{"compound": "antipolar orthorhombic (Pbca) ZrO2 with Sc on 12.5% of the cation sites and compensating vacancies on 3.12% of the O sites", "system": "clamped to the polar phase's (111) plane at +2% biaxial strain, in its own lowest orientation, one quasi-random Zr28Sc4O62 cell", "method": "HSE06 on r2SCAN+rVV10 geometries", "remark": "not checked against measurements", "energy relative to the monoclinic film [meV per formula unit]": -4.1}
{"compound": "antipolar Pbca phase of ZrO2 with La substituted on 12.5% of the cation sites and 3.12% of the O sites vacant for charge compensation", "system": "coherent with the (001) plane of the polar phase at -2% biaxial strain, in its own most stable orientation, one SQS supercell (Zr28La4O62)", "method": "HSE06 on r2SCAN+rVV10 geometries", "remark": "not checked against measurements", "energy relative to the monoclinic film [meV per formula unit]": -17.8}